DFT results

Calculations on boron-doped wurtzite AlN (16.7% of cation sites) with dopants filling consecutive basal planes in turn (fully relaxed Al40B8N48 supercell) with r²SCAN+rVV10 yield an effective CN of Al of 4.0, an average first-shell bond length of Al of 1.882 angstrom, an effective CN of B of 3.0, an average first-shell bond length of B of 1.513 angstrom, an effective CN of N of 3.3 and an average first-shell bond length of N of 1.769 angstrom.
With HSE06-D3(BJ)//r²SCAN+rVV10, we obtain for the etch step (*Si)3Si• + HBr(g) → (*Si)3SiBr + H(g) (the dangling bond taking Br from HBr) on (111)-oriented silicon in which every top surface atom carries one H atom (cell area 1.15 nm²) (remark: its k-points omit Γ, so the gap may be too wide) an E_LUMO of the reacted slab (E_vac = 0, any gas product removed) of -3.65 eV.